ZrIn [P4/nmm], on the lattice of ZrAg
functional: DFT-PBEsol
mean NN distance: 2.896 Å
avg. NN distance at the In site (14 neighbors): 3.140 Å

antiperovskite AlCTi$_3$, -2.25% biaxial strain parallel to (001), zero out-of-plane strain
functional: DFT-r2SCAN
mean NN distance: 2.215 Å
minimum distance from Ti to its nearest neighbors: 2.037 Å
maximum first-shell bond length around titanium: 2.084 Å